compound  space group  system  method  remark  result
Hf3ZrTi2Ag6  Cmm2, #35  -  r2SCAN  -  density of states within about 0.4 eV of the Fermi energy 0.531 states/eV per atom; arithmetic mean of the Voigt and Reuss shear moduli 53.61 GPa; VRH-averaged elastic modulus E 140.6 GPa; HfZrAg2–HfTiAg2 mixing energy (P4mm endmembers as reference) 8.126 meV atom⁻¹; ν_VRH 0.311; polycrystalline longitudinal elastic wave velocity vl 4.381 km/s
MgYRh2Sn2  C2/m, #12  -  PBEsol  -  volume per atom 20 Å³/atom
RhPtGe  F-43m, #216  (110) slab, slab thickness = 6.1 Å  HSE06  doubtful: it includes the strain energy of another functional's geometry  surface formation energy 1.7 J m-2
Ti2Ta2Ru3Cu  R3m, #160  (11-20) slab, slab thickness = 4.4 Å  r2SCAN  -  density of states within about 0.2 eV of the Fermi energy 0.937 states/eV per atom
Ti2MoGe2Si4  C222  (001) surface, 19.6 Å film  HSE06  -  work function 3.7 eV
TiIrGe  P-62c, #190  neutral titanium vacancy, relative to the pure elements, supercell of 36 atoms  r2SCAN  -  defect formation enthalpy ΔHf 3.4 eV
CuAu-ordered CuInS2  P-4m2  Bi substituting for Cu, 1 in 8  SOGGA  doubtful: it includes the strain energy of another functional's geometry  ΔE_sub 2.2 eV
A15 tungsten  -  substitutional palladium (12-fold site), 1/32 substitution  r²SCAN+rVV10  -  ΔE_sub 0.4 eV
Cu2In2S3Te  C2  Hg substituting for Cu, 1 in 8  r2SCAN  -  lattice constant a 12.90 Å; cell parameter along the b axis 5.765 Å; lattice constant c 5.736 Å; average distance from the impurity site to the 4 nearest atoms 2.668 Å; change in average atomic volume 3.075 %
NbAu2  P6/mmm  -  r²SCAN+SOC  -  formation energy -0.2 eV atom⁻¹
TaNb11  -  (001) slab, thickness of about 15 Å, with substitution of the outermost Nb by Cr  PBEsol  -  magnetic moment 0.4 μB/atom
Ta2Ge  I4/mcm, #140  (101) slab, slab thickness = 8.0 Å  r²SCAN+D3(BJ)  -  density of states within about 0.2 eV of the Fermi energy 0.689 states/eV per atom
Y3Ag8  C2/m, #12  -  MACE-MPA-0 (machine-learned potential)  -  arithmetic mean of the Voigt and Reuss shear moduli 20.38 GPa; VRH-averaged elastic modulus E 55.47 GPa; ν_VRH 0.360; polycrystalline longitudinal elastic wave velocity vl 3.387 km/s; vt (polycrystal) 1.582 km/s; elastic-constant Debye temperature TD 192.4 K
Hg3As2Cl2  P-1, #2  sulfur-on-chlorine substitution, 1/10 substitution  rVV10  doubtful  ΔE_sub 1.2 eV
BaSnO3 (barium tin oxide)  R-3, #148  neutral oxygen vacancy, relative to the pure elements, supercell of 40 atoms  PBEsol  -  defect formation enthalpy ΔHf 3.9 eV
Ca2FeO3Br  P4/nmm  sheet, 1 layer  HSE06+D3(BJ)  not the ground state; doubtful  electron affinity (EA) 4.4 eV
Ca6La3Al2GaN3  C2/m  -  PBEsol  -  density of states within about 0.4 eV of the Fermi energy 0.804 states/eV per atom; Ca2LaAlN–Ca2LaGaN mixing energy (P4/mmm endmembers as reference) 0.361 meV atom⁻¹
Y3PdIn2Al3  P-62m  -  vdW-DF3-opt2  -  density of states within about 0.2 eV of the Fermi energy 0.319 states/eV per atom
Y8GeAs4S3  R-3m, #166  neutral arsenic vacancy (site 1 of 2), relative to the pure elements, supercell of 32 atoms  r2SCAN  -  defect formation enthalpy ΔHf 4.2 eV
Ti3TaRu2  P4/mmm  Mo substituting for Ta, 1 in 4  r²SCAN+SOC  -  ΔE_sub 0.1 eV
Ba6IrPt  R-3, #148  -  PET-OMat-S (machine-learned potential)  -  C44 9.57 GPa; ν_VRH 0.284; polycrystalline longitudinal elastic wave velocity vl 2.420 km/s; vt (polycrystal) 1.329 km/s; elastic-constant Debye temperature TD 120.4 K
LaCu2Sb2S2O4  I4/mmm, #139  neutral antimony vacancy, relative to the pure elements, supercell of 44 atoms  r²SCAN+D3(BJ)  -  defect formation enthalpy ΔHf 2.5 eV
Zr4NiSi4  C2/m, #12  neutral silicon vacancy (10-fold site), 27-atom simulation cell  PBEsol  doubtful: the average over energy may be far from the value at the Fermi level itself, and can even change the other way  density of states within about 0.4 eV of the Fermi energy 0.546 states/eV per atom
Nb3Au2  I4/mmm, #139  (110) slab, slab thickness = 4.8 Å  r2SCAN  -  average nearest-neighbor distance 2.689 Å; vertical distance between the film's topmost and bottommost nuclei 2.625 Å; shortest interatomic distance 2.604 Å